Calculated properties

We ran HSE06 ΔSCF on r²SCAN+rVV10 geometries on a surface Hf atom (bonded to 5 O, and to C of the adsorbate; 1.8 Å below the adsorbate-free surface's top heavy atom) beside intact adsorbed CF2 on hydroxylated m-HfO2(-111) slab with 2.3 singly coordinated and 2.3 bridge-bonded OH groups per nm² of surface (θ = 0.76 nm⁻²) (remark: its lab check passed, but had no case like this; at best metastable, as a reacted form is lower; a bond of the surface opens; less sure for a transition metal in a compound) and found that its Hf 4f7/2 chemical shift referenced to the substrate's own Hf 4f7/2 line is -0.04 eV.